First-principles data

BaSi<sub>2</sub>S<sub>5</sub> (space group P-42<sub>1</sub>c)
functional: DFT-r2SCAN
ΔE<sub>f</sub>: -1.21 eV/atom

LiCd (space group P63/mmc)
functional: DFT-r2SCAN
volumetric mass density: 5.11 g/cc
formation energy ΔE<sub>cp</sub> relative to the most competing phases: 106 meV atom⁻¹
E<sub>coh</sub> per atom: 1.48 eV/atom
total DOS at the Fermi energy: 0.46 per eV per atom

VIBr (space group Pnma)
functional: DFT-r2SCAN
maximum local magnetic moment: 2.61 Bohr magnetons
magnetic polarization J: 0.40 T
energy of the lowest non-ferromagnetic order relative to the ferromagnetic state: 2 meV per magnetic atom

W<sub>9</sub>Ir<sub>9</sub>B<sub>2</sub> (space group Pmm2)
functional: DFT-PBE
magnetic moment: 0.00 μB per atom